Computed values

Compound, Space group, Theory, Result
Ti2Ir5Ge, Pbam, DFT-r2SCAN, interband ε2 (0.5 eV) 26; interband ε2 (0.75 eV) 30; interband ε2 (1 eV) 27; interband ε2 (1.25 eV) 24; interband ε2 (1.5 eV) 30; interband ε2 (2 eV) 34
C12H16CoN2O6, C2/c, r2SCAN+rVV10, quadrupole coupling size (Co) 127 MHz; highest NQR line (Co) 24.8 MHz
CuAgSn, Immm, DFT-r2SCAN, states at the Fermi level 0.36 per eV per atom
MnFeSb, F-43m, DFT-r2SCAN, reflectance (450 nm) 42 %; reflectance (550 nm) 41 %; reflectance (633 nm) 41 %; reflectance (650 nm) 41 %
TiNbAu4, P4/mmm, DFT-r2SCAN, mean Bader charge (Ti) 1.43 e; mean Bader charge (Nb) 1.17 e; mean Bader charge (Au) -0.65 e
ScTi3In3, P63/m, DFT-r2SCAN, elastic constant (C11) 135 GPa; elastic constant (C12) 57.3 GPa; elastic constant (C13) 58.0 GPa; elastic constant (C33) 162 GPa; elastic constant (C44) 34.2 GPa
LaPdGe3, P2/m, DFT-r2SCAN, quadrupole coupling size (Pd) 78.8 MHz; highest NQR line (Pd) 23.6 MHz
Pt2ZrO6, P-31m, DFT-r2SCAN, gap slope with pressure 8.9 meV/GPa; computed gap slope with log volume -1.87 eV; computed least direct gap slope with log volume -1.80 eV; hydrostatic bulk modulus 211 GPa
Mn2FeRh3, P4/mmm, DFT-r2SCAN, log moment slope with log volume 0.29; hydrostatic bulk modulus 190 GPa
NiS6Br2, P-1, r2SCAN+rVV10 shifted to the HSE06 gap, refractive index at 589 nm (at 9° from a) 2.27; refractive index at 589 nm (nearly perpendicular to the ac plane) 2.66; refractive index at 589 nm (along c) 2.96
IrGa2Al6, P-62m, DFT-r2SCAN, interband ε2 (0.5 eV) 46; interband ε2 (0.75 eV) 35; interband ε2 (1 eV) 34; interband ε2 (1.25 eV) 23; interband ε2 (1.5 eV) 19; interband ε2 (2 eV) 39
Np2N2Se, P-3m1, DFT-HSE06, computed band gap 1.72 eV